Calculated properties

Q: What does r2SCAN+rVV10 give for Cd2Zn2TeSe3 (C2)?
A: The κ_lat along the a axis at 300 K from the phonon Boltzmann equation in r2SCAN is 4.70 W/(m K), the lattice thermal cond. κ_latt ∥ b (T = 300 K, r2SCAN, Boltzmann eq.) is 4.75 W/(m K), the lattice thermal conductivity along the c axis at 300 K (BTE, r2SCAN) is 4.75 W/(m K), the r2SCAN BTE mean free path Λ50 at 50% thermal conductivity accumulation at 300 K is 115.2 nm, the average LTC at 300 K excluding isotope scattering, from r2SCAN Boltzmann transport calculations is 4.85 W/(m K) and the relative weight of four-phonon processes in the scattering of heat-conducting phonons at 300 K (r2SCAN Boltzmann transport) is 18.3 %.

Task: estimate the r2SCAN result for cubic Lu2O3.
Answer: κ_lat along the a axis at 300 K from the phonon Boltzmann equation in r2SCAN 13.79 W/(m K), lattice thermal cond. κ_latt ∥ b (T = 300 K, r2SCAN, Boltzmann eq.) 13.79 W/(m K), lattice thermal conductivity along the c axis at 300 K (BTE, r2SCAN) 13.79 W/(m K), r2SCAN BTE mean free path Λ50 at 50% thermal conductivity accumulation at 300 K 158.1 nm, average LTC at 300 K excluding isotope scattering, from r2SCAN Boltzmann transport calculations 13.85 W/(m K) and relative weight of four-phonon processes in the scattering of heat-conducting phonons at 300 K (r2SCAN Boltzmann transport) 2.4 %
In the lab, it shows a thermal conductivity of 12.6 W/(m K) (single crystal, undoped).

Task: estimate the r2SCAN+rVV10 result for In3SbSe6 (P-1).
Answer: κ_lat along the a axis at 300 K from the phonon Boltzmann equation in r2SCAN 1.24 W/(m K), lattice thermal cond. κ_latt ∥ b (T = 300 K, r2SCAN, Boltzmann eq.) 0.56 W/(m K), lattice thermal conductivity along the c axis at 300 K (BTE, r2SCAN) 0.44 W/(m K), r2SCAN BTE mean free path Λ50 at 50% thermal conductivity accumulation at 300 K 8.0 nm, average LTC at 300 K excluding isotope scattering, from r2SCAN Boltzmann transport calculations 0.73 W/(m K) and relative weight of four-phonon processes in the scattering of heat-conducting phonons at 300 K (r2SCAN Boltzmann transport) 14.0 %

Task: estimate the r2SCAN result for SrLaZnRuO6 (Pc) (remark: without scattering by spins).
Answer: κ_lat along the a axis at 300 K from the phonon Boltzmann equation in r2SCAN 3.20 W/(m K), lattice thermal cond. κ_latt ∥ b (T = 300 K, r2SCAN, Boltzmann eq.) 2.63 W/(m K), lattice thermal conductivity along the c axis at 300 K (BTE, r2SCAN) 3.39 W/(m K), average LTC at 300 K excluding isotope scattering, from r2SCAN Boltzmann transport calculations 3.03 W/(m K) and r2SCAN Boltzmann-transport lattice thermal conductivity κl along the best-conducting direction at 300 K 3.40 W/(m K)

Task: estimate the r2SCAN result for BaSb2O6 (Cmcm).
Answer: κ_lat along the a axis at 300 K from the phonon Boltzmann equation in r2SCAN 9.00 W/(m K), lattice thermal cond. κ_latt ∥ b (T = 300 K, r2SCAN, Boltzmann eq.) 4.90 W/(m K), lattice thermal conductivity along the c axis at 300 K (BTE, r2SCAN) 4.82 W/(m K), r2SCAN BTE mean free path Λ50 at 50% thermal conductivity accumulation at 300 K 41.2 nm, average LTC at 300 K excluding isotope scattering, from r2SCAN Boltzmann transport calculations 6.27 W/(m K) and relative weight of four-phonon processes in the scattering of heat-conducting phonons at 300 K (r2SCAN Boltzmann transport) 7.3 %

Q: What does r2SCAN give for SrCaCoN2 (C2/m) (remark: without scattering by spins)?
A: The κ_lat along the a axis at 300 K from the phonon Boltzmann equation in r2SCAN is 5.03 W/(m K), the lattice thermal cond. κ_latt ∥ b (T = 300 K, r2SCAN, Boltzmann eq.) is 7.15 W/(m K), the lattice thermal conductivity along the c axis at 300 K (BTE, r2SCAN) is 5.53 W/(m K), the average LTC at 300 K excluding isotope scattering, from r2SCAN Boltzmann transport calculations is 6.74 W/(m K) and the r2SCAN Boltzmann-transport lattice thermal conductivity κl along the best-conducting direction at 300 K is 8.57 W/(m K).

Task: estimate the r2SCAN result for AgSnF6 (P-1) (remark: without scattering by spins).
Answer: κ_lat along the a axis at 300 K from the phonon Boltzmann equation in r2SCAN 2.87 W/(m K), lattice thermal cond. κ_latt ∥ b (T = 300 K, r2SCAN, Boltzmann eq.) 2.10 W/(m K), lattice thermal conductivity along the c axis at 300 K (BTE, r2SCAN) 3.44 W/(m K), average LTC at 300 K excluding isotope scattering, from r2SCAN Boltzmann transport calculations 2.64 W/(m K) and r2SCAN Boltzmann-transport lattice thermal conductivity κl along the best-conducting direction at 300 K 3.51 W/(m K)

Q: What does r2SCAN give for BaZnOSe (P63mc)?
A: The κ_lat along the a axis at 300 K from the phonon Boltzmann equation in r2SCAN is 3.83 W/(m K), the lattice thermal cond. κ_latt ∥ b (T = 300 K, r2SCAN, Boltzmann eq.) is 3.83 W/(m K), the lattice thermal conductivity along the c axis at 300 K (BTE, r2SCAN) is 2.47 W/(m K), the r2SCAN BTE mean free path Λ50 at 50% thermal conductivity accumulation at 300 K is 15.2 nm, the average LTC at 300 K excluding isotope scattering, from r2SCAN Boltzmann transport calculations is 3.42 W/(m K) and the relative weight of four-phonon processes in the scattering of heat-conducting phonons at 300 K (r2SCAN Boltzmann transport) is 10.2 %.

Task: estimate the r2SCAN result for Ga5As3Te3 (Pmm2) (remark: without scattering by electrons).
Answer: κ_lat along the a axis at 300 K from the phonon Boltzmann equation in r2SCAN 10.54 W/(m K), lattice thermal cond. κ_latt ∥ b (T = 300 K, r2SCAN, Boltzmann eq.) 4.34 W/(m K), lattice thermal conductivity along the c axis at 300 K (BTE, r2SCAN) 5.19 W/(m K), average LTC at 300 K excluding isotope scattering, from r2SCAN Boltzmann transport calculations 6.92 W/(m K) and r2SCAN Boltzmann-transport lattice thermal conductivity κl along the best-conducting direction at 300 K 10.54 W/(m K)

Q: What does r2SCAN give for Cu2BeGeSe4 (I-42m) (remark: without scattering by electrons)?
A: The κ_lat along the a axis at 300 K from the phonon Boltzmann equation in r2SCAN is 9.01 W/(m K), the lattice thermal cond. κ_latt ∥ b (T = 300 K, r2SCAN, Boltzmann eq.) is 9.01 W/(m K), the lattice thermal conductivity along the c axis at 300 K (BTE, r2SCAN) is 7.19 W/(m K), the average LTC at 300 K excluding isotope scattering, from r2SCAN Boltzmann transport calculations is 8.55 W/(m K) and the r2SCAN Boltzmann-transport lattice thermal conductivity κl along the best-conducting direction at 300 K is 9.01 W/(m K).

Q: What does r2SCAN give for chalcopyrite MgGeP2?
A: The κ_lat along the a axis at 300 K from the phonon Boltzmann equation in r2SCAN is 22.54 W/(m K), the lattice thermal cond. κ_latt ∥ b (T = 300 K, r2SCAN, Boltzmann eq.) is 22.54 W/(m K), the lattice thermal conductivity along the c axis at 300 K (BTE, r2SCAN) is 25.84 W/(m K), the r2SCAN BTE mean free path Λ50 at 50% thermal conductivity accumulation at 300 K is 195.4 nm, the average LTC at 300 K excluding isotope scattering, from r2SCAN Boltzmann transport calculations is 24.97 W/(m K) and the relative weight of four-phonon processes in the scattering of heat-conducting phonons at 300 K (r2SCAN Boltzmann transport) is 6.0 %.

Task: estimate the r2SCAN result for orthorhombic FeSi2.
Answer: κ_lat along the a axis at 300 K from the phonon Boltzmann equation in r2SCAN 26.55 W/(m K), lattice thermal cond. κ_latt ∥ b (T = 300 K, r2SCAN, Boltzmann eq.) 26.92 W/(m K), lattice thermal conductivity along the c axis at 300 K (BTE, r2SCAN) 27.21 W/(m K), r2SCAN BTE mean free path Λ50 at 50% thermal conductivity accumulation at 300 K 53.9 nm, average LTC at 300 K excluding isotope scattering, from r2SCAN Boltzmann transport calculations 27.81 W/(m K) and relative weight of four-phonon processes in the scattering of heat-conducting phonons at 300 K (r2SCAN Boltzmann transport) 3.0 %
Measurements on it find a thermal conductivity of 12 W/(m K) (ceramic, 293 K).

Task: estimate the r2SCAN+rVV10 result for Ga2TeSe2 (I41md).
Answer: κ_lat along the a axis at 300 K from the phonon Boltzmann equation in r2SCAN 3.14 W/(m K), lattice thermal cond. κ_latt ∥ b (T = 300 K, r2SCAN, Boltzmann eq.) 3.14 W/(m K), lattice thermal conductivity along the c axis at 300 K (BTE, r2SCAN) 3.01 W/(m K), r2SCAN BTE mean free path Λ50 at 50% thermal conductivity accumulation at 300 K 97.9 nm, average LTC at 300 K excluding isotope scattering, from r2SCAN Boltzmann transport calculations 3.15 W/(m K) and relative weight of four-phonon processes in the scattering of heat-conducting phonons at 300 K (r2SCAN Boltzmann transport) 14.3 %

Task: estimate the r2SCAN result for CaSnO3 (Pnma).
Answer: κ_lat along the a axis at 300 K from the phonon Boltzmann equation in r2SCAN 6.58 W/(m K), lattice thermal cond. κ_latt ∥ b (T = 300 K, r2SCAN, Boltzmann eq.) 7.06 W/(m K), lattice thermal conductivity along the c axis at 300 K (BTE, r2SCAN) 6.94 W/(m K), r2SCAN BTE mean free path Λ50 at 50% thermal conductivity accumulation at 300 K 33.8 nm, average LTC at 300 K excluding isotope scattering, from r2SCAN Boltzmann transport calculations 6.93 W/(m K) and relative weight of four-phonon processes in the scattering of heat-conducting phonons at 300 K (r2SCAN Boltzmann transport) 13.0 %
When it is measured, the thermal conductivity is 0.03 W/(cm K) (ceramic, 337.4 K, sample density 5.08 g/cm3, water absorption 0.57%, longitudinal heat flow) and the thermal conductivity is 0.0333 W/(cm K), or 3.33 W/(m K) (ceramic, 338.6 K, sample density 5.08 g/cm3, water absorption 0.57%, longitudinal heat flow).

Q: What does r2SCAN give for In6S7 (P21/m)?
A: The κ_lat along the a axis at 300 K from the phonon Boltzmann equation in r2SCAN is 0.56 W/(m K), the lattice thermal cond. κ_latt ∥ b (T = 300 K, r2SCAN, Boltzmann eq.) is 1.03 W/(m K), the lattice thermal conductivity along the c axis at 300 K (BTE, r2SCAN) is 0.44 W/(m K), the r2SCAN BTE mean free path Λ50 at 50% thermal conductivity accumulation at 300 K is 2.9 nm, the average LTC at 300 K excluding isotope scattering, from r2SCAN Boltzmann transport calculations is 0.68 W/(m K) and the relative weight of four-phonon processes in the scattering of heat-conducting phonons at 300 K (r2SCAN Boltzmann transport) is 17.0 %.

Task: estimate the r2SCAN result for ZnBeO2 (I-42d).
Answer: κ_lat along the a axis at 300 K from the phonon Boltzmann equation in r2SCAN 28.16 W/(m K), lattice thermal cond. κ_latt ∥ b (T = 300 K, r2SCAN, Boltzmann eq.) 28.16 W/(m K), lattice thermal conductivity along the c axis at 300 K (BTE, r2SCAN) 23.44 W/(m K), r2SCAN BTE mean free path Λ50 at 50% thermal conductivity accumulation at 300 K 154.5 nm, average LTC at 300 K excluding isotope scattering, from r2SCAN Boltzmann transport calculations 28.13 W/(m K) and relative weight of four-phonon processes in the scattering of heat-conducting phonons at 300 K (r2SCAN Boltzmann transport) 4.4 %